Computed values

| compound | symmetry | case | functional | remark | result |
|---|---|---|---|---|---|
| β-Ga2O3 | C2/m | Be on Ga's site next to Ti on Ga's site, charge +1, spin 1/2, on the Ga site with 4 O at a mean 1.84 Å and the Ga site with 6 O at a mean 2.00 Å, about Cs symmetry, nucleus: Ga with 4 O at 1.82 to 1.86 Å, 3.24 Å from the atom with the most spin | DD-PBE0 on HSE06 geometries | the isotropic part lacks core polarization | isotropic hyperfine parameter a(⁶⁹Ga) -2.06 MHz; dipolar hyperfine coupling T(⁶⁹Ga) (A∥ = A_iso + 2T) 0.48 MHz |
| GaN(0001) with 3 F per 4 outermost Ga atoms, after adsorbing 1.9 HF per nm² | - | 1.05 nm² cell | r2SCAN+rVV10 | a rebuilt layer, which a real surface needn't reach; from a provisional projection; the polar slab has an unscreened field | arithmetic mean of the F-Ga ICOHP over added F atoms bonded to 1 Ga -5.97 eV; ICOBI_avg (F–Ga) for added F with 1 F–Ga bonds 0.54 |
| zinc-blende gallium monoarsenide | F-43m | sulfur–gallium complex (S_As–Ga_As), charge 0, spin 1/2, about C1 symmetry, nucleus: Ga with 1 Ga at 2.38 Å, 2 As at 2.47 to 2.49 Å and 1 S at 2.52 Å, 2.38 Å from the atom with the most spin | PBEsol on HSE06 geometries | sensitive to the k-mesh | Voronoi spin population of the atom 0.016 electrons |
| metallic rhodium | Fm-3m | randomly distributed Zn_Rh substitutional defects, 2.9 per 100 lattice sites | PBEsol | - | ρ 12.6 g/cm3; volume change relative to the perfect crystal with the same number of lattice sites (uncertainty at least 0.5 percentage points) -0.1 % |
| H interstitial in amorphous In-Ga-O (In:Ga = 1:2) | - | charge +1, as a hydroxyl whose O is bonded to Ga at 1.91 Å, In at 2.09 Å, with the next O 1.71 Å from H | r2SCAN | a learned potential made the glass; this method's wavenumbers just missed their lab check | O-H stretching frequency in the harmonic approximation 3305 cm⁻¹; d(O–H) 0.985 Å; Bader charge of H 0.62 e |
| nonpolar orthorhombic Pbcn polymorph of HfO2 at cation fractions of 6.25% Al and 6.25% Nb | - | clamped to the polar phase's (001) plane at -2% biaxial strain, in its own lowest orientation, one quasi-random Hf28Al2Nb2O64 cell | LDA | not checked against measurements | minimum pseudocubic lattice parameter 4.842 Å; bpc (apc ≤ bpc ≤ cpc) 5.075 Å; maximum pseudocubic lattice parameter 5.610 Å |
| Se at the coincidence interface of Cu(111) with N-terminated TiN(111) | - | one solute atom per 0.66 nm², matched at 4:3 surface cells, rotated by 30°, TiN strained by -2.4% and -2.4% | r2SCAN | not checked against measurements; an idealized interface, with no sites tried inside the TiN | free-surface segregation energy, solute on the TiN fracture surface, referenced to a substitutional site in bulk copper (negative if bound) -0.35 eV |
| hydroxylated (101) face of α-cristobalite SiO2 with 4.9 OH nm⁻² present as single silanols | - | band of the symmetric Hf-O stretch of O bonded to C and Hf (one mode per cell) at the reacting site after the step O-Hf(OMe)3* → O-HfH(OMe)2* + H2C=O (earlier: Hf(OMe)4 monomer binds at O-H and loses OMe as MeOH), 1.6 nm² cell | PBEsol | not checked against measurements; another conformer than in r2SCAN+rVV10; the product may have lower forms; less sure, as it couples to atoms that were held; rough, from few k-points | in-plane infrared intensity Ix + Iy per cell 28 km/mol |
| attack of HF2⁻ on SiF3-OTi(OH)3 (a cluster representing titanium silicate) that breaks the Si–O bond in water | - | 3 further explicit waters, etchant at 1 mol/L, associative path | r2SCAN-D4/SMD//B3LYP-D4 | this method missed its lab check; the metal has fewer neighbors than in many solids, so may react far more easily than its film; the metal may hold too few waters; forms with a further bridge, which can be much lower, were left out | effective activation Gibbs energy at 25 °C (maximum rise above the lowest preceding minimum, reactants included) 50.9 kJ/mol; log10 of the reaction rate per bond in 1/s from the Eyring equation at 25 °C with 1 M etchant 3.9 |
| hydroxylated monoclinic HfO2 (001) facet with 7.6 μ-OH groups per nm² | - | surface O atom (bonded to H and 2 Hf; accepting an H bond from O; 0.2 Å below the adsorbate-free surface's top heavy atom) beside reacted HCl (split into Cl (on Hf) and H (on O)), coverage 0.95 per nm² | r2SCAN+rVV10 | other products may be lower | internuclear distance of the oxygen-hydrogen bond 0.97 Å; minimum bond distance r_min(O–Hf) 2.13 Å; O-Hf bond length (max) 2.18 Å; H-to-acceptor distance in the hydrogen bond received from oxygen 1.76 Å |
| the reaction CH2CHCH* → CH2CHC* + H* on Pt(111) | - | - | harmonic transition-state theory on r2SCAN+rVV10//rev-vdW-DF2 | the same calculation in rev-vdW-DF2 missed its lab check on barriers | log10 k_fwd (s⁻¹) at 200 °C 10.4; log10 k_fwd (s⁻¹) at 300 °C 10.9; log10 k_fwd (s⁻¹) at 400 °C 11.3; base-10 logarithm of the per-site reverse rate constant in s⁻¹ at 300 °C and unit coverages 7.2 |
| MgZn3Se4 | P-43m | ruthenium in an interstitial position, an ordered alloy | r2SCAN with HSE06 band edges | a lower state may be missing | highest stable charge state 2 e; lowest stable net charge 0.00 e |
| non-crystalline In–Ga–Zn oxide with [In]:[Ga]:[Zn] = 1:4:1 | - | Ga atom (bonded to 4 O; 3.34 Å from the defect) at interstitial H (charge -1; as H on metal; nearest metals Ga at 1.7 Å, Zn at 1.9 Å, Zn at 2.6 Å, Ga at 3.1 Å and Ga at 3.3 Å) | HSE06 on r2SCAN geometries | such values missed their lab check; a learned potential made the glass; usually not the lowest form at this charge | quadrupole interaction constant C_Q of the ⁷¹Ga nucleus 10.7 MHz |
| bare Mo(110) | - | loss peak (mostly the C-H stretch of CH3 bonded to Mo and Si; the lower in wavenumber of 2 such) in the infrared difference spectrum (after less before, reacting groups only, field normal to the surface, 20 cm-1 line width) of the step F* + SiMe3* → SiMe3F (earlier: SiMe3F dissociates at its bond to F), 1.1 nm² cell | r2SCAN+rVV10 | such values missed their lab check in r2SCAN+rVV10; the product may have lower forms | harmonic vibrational frequency 2672 cm⁻¹ |
| a-GaZnO (Ga:Zn = 1:1) | - | O atom (bonded to 2 Ga and 1 Zn; to 2 Ga and 2 Zn without the defect; 3.47 Å from the defect) at interstitial H (charge +1; as a hydroxyl; nearest metals Ga at 2.4 Å, Zn at 2.6 Å, Zn at 2.9 Å, Ga at 3.2 Å and Zn at 3.2 Å) | r2SCAN | such values missed their lab check; a learned potential made the glass; includes a lasting rearrangement of the glass | ¹⁷O quadrupolar coupling constant C_Q 4.80 MHz; quadrupolar asymmetry 0.78 |
| MgZnO2 (Pmc21) with Mo on 12.5% of the Mg sites (2.6×10²¹ cm⁻³) | - | ordered alloy, periodic array of neutral dopants, at the undoped r2SCAN lattice, site symmetry 1, no spin-orbit coupling | HSE06 on r2SCAN geometries | not checked against measurements; the host is distorted throughout the cell; another form is close in energy, and other methods may prefer it | energy of the lowest minority-spin VBM-derived level relative to the undoped VBM -0.448 eV; minority-spin spectral weight of the lowest level of the split valence band edge 14 %; energy of the second-lowest minority-spin VBM-derived level relative to the undoped VBM 0.056 eV; minority-spin spectral weight carried by the second-lowest level arising from the splitting of the valence band maximum (VBM) 54 % |
| amorphous In2O3 capped with amorphous HfO2 | - | O atom (bonded to 1 Hf at 2.09 Å and 3 In at 2.22 to 2.39 Å; 2.3 Å from the defect's centre; 2.1 Å into the amorphous In2O3 from the interface) at an O vacancy (charge +2; 2.6 Å into the amorphous In2O3 from the interface) in a stack | r2SCAN ΔSCF on HSE06 geometries | atoms' shifts narrowly missed their lab check; one small model of the interface; includes a wider rearrangement of the stack | O 1s BE shift vs. the same atom without the defect 0.32 eV |
| a-GaZnO (Ga:Zn = 1:5) | - | Zn atom (with a share of the trapped electrons; neighbours O at 2.00, 2.05 and 2.12 Å; nearest metal Zn at 2.61 Å; 1.41 Å from the defect) at an O vacancy (charge 0; the missing O was bonded to 1 Ga and 3 Zn; nearest metals Zn at 1.4 Å, Zn at 1.8 Å, Zn at 1.9 Å, Ga at 3.0 Å and Zn at 3.4 Å) | r2SCAN | such values missed their lab check; a learned potential made the glass; includes a lasting rearrangement of the glass | ⁶⁷Zn quadrupole coupling constant (C_Q) -13.1 MHz; quadrupolar asymmetry 0.42 |
| YSi | Cmcm | randomly placed Si atoms on Y sites, 6.2 per 100 lattice sites, or 12% of the Y sites | r2SCAN on PBEsol geometries | many defects may have changed form on relaxing | estimated relative weight of Y states in the Fermi-level PDOS 81 %; estimated relative weight of Si states in the Fermi-level PDOS 19 % |
| AlN(10-10) passivated with a single OH on every outermost Al and a single H on every outermost N | - | etch step *Al + *OH + HF(g) + NH3(g) → *Al-F + H2O(g) + NH3(g) (HF turning OH into H2O, with NH3 as the proton's relay), 0.93 nm² cell | HSE06-D3(BJ)//r2SCAN+rVV10 | the surface is metastable, as it has a lower form | calculated electronic gap of the starting thin slab model, counting surface states 5.85 eV; slab valence band maximum (VBM) including surface states, relative to vacuum, before reaction -7.55 eV; vacuum-referenced lowest unoccupied eigenvalue of the slab prior to the step -1.69 eV; calculated thin-slab band gap including surface states after the reaction step and removal of any gaseous product 5.88 eV; slab HOMO energy vs. vacuum after reaction, with any gas-phase product removed -7.77 eV; E_LUMO − E_vac of the slab (after the step, any gaseous product desorbed) -1.89 eV |
| rutile SnO2 | P42/mnm | Sc on Sn's site, in its lowest form at each charge | HSEsol | the supercell may bias an open shell's anisotropy; not checked against measurements | formation energy shift per percent of tensile biaxial (001) strain, q = +1, at EF = EV -61 meV/%; strain derivative of the defect formation energy under uniaxial tension along [100], charge state +1, Fermi level at the VBM -12 meV/% |
| β-Si3N4(0001) functionalized with 6.0 NH2 and 6.0 NH per square nanometer | - | reaction N-H* + Sn(tBu)(NMe2)3 → N-Sn(tBu)(NMe2)2* + HNMe2 (first ligand exchange), 1.50 nm² cell | HSE06-D3(BJ)//r2SCAN+rVV10 | r2SCAN+rVV10 missed its lab check on barriers; includes a rearrangement after desorption | overall Ea (max. rise from any state to a later state, incl. desorption) 1.32 eV |
| am-InGaZnO4 | - | O vacancy holding one H (charge 0; as H on metal; the missing O was bonded to 3 In; nearest metals In at 2.0 Å, In at 2.2 Å, In at 2.3 Å, Zn at 3.1 Å and In at 3.1 Å) | r2SCAN | not checked against measurements; a learned potential made the glass; the structure isn't a minimum in HSE06; it may ionize in a larger cell; this form is never the stable one in HSE06 | RMS field spread σB of the whole In, Ga and H EPR hyperfine pattern about its center of gravity 265.8 mT; root-mean-square width of the entire electron spin resonance spectrum arising from indium, gallium and hydrogen hyperfine interactions (neglecting the nucleus that broadens it most) 87.8 mT; spin participation ratio (as a fraction of a cell of about 170 atoms) 0.060 |
| gas-phase dissociation MnCp(CO)(SMe2)⁺ → Mn(CO)(SMe2) + Cp⁺ | - | - | ωB97M-V//ωB97X-D3(BJ) | not checked against measurements; a ground state's spin is unsure; spin-contaminated | ΔE of dissociation at 0 K 6.64 eV |